Calculated properties

1. low-density amorphous structure of InGaZnO4 at 5.53 grams per cubic centimetre, metal atom (of those within 4 Å) whose 1s level changes most at interstitial H (charge +1): HSE06 on r2SCAN geometries (remark: such values missed their lab check; a learned potential made the glass; some sites include a lasting rearrangement of the glass) ⁷¹Ga QCC magnitude (C_Q), avg. of 12 sites where the metal is Ga 19.1 MHz, minimum absolute ⁷¹Ga quadrupolar coupling constant C_Q among 12 sites where that atom is Ga 9.2 MHz, largest magnitude of the ⁷¹Ga quadrupole coupling constant C_Q over 12 sites where the metal is Ga 30.0 MHz, std. dev. (1σ) of abs(C_Q) for ⁷¹Ga over 12 sites where the atom is Ga 5.3 MHz, mean absolute quadrupolar coupling constant C_Q (e²qQ/h) of ⁷¹Ga over the 9 sites with 4 O neighbours 18.1 MHz, mean absolute quadrupolar coupling constant C_Q (e²qQ/h) of ⁷¹Ga over the 3 sites with 5 O neighbours 22.3 MHz
2. gaseous XeF4, name: xenon tetrafluoride: binary-encounter-Bethe (BEB) theory on G0W0 levels//ωB97X-D3(BJ) (remark: not checked against measurements) total electron impact ionisation cross-section at 200 eV 8.09 Å², total electron impact ionisation cross-section at 500 eV 5.27 Å², total electron impact ionisation cross-section at 1000 eV 3.34 Å²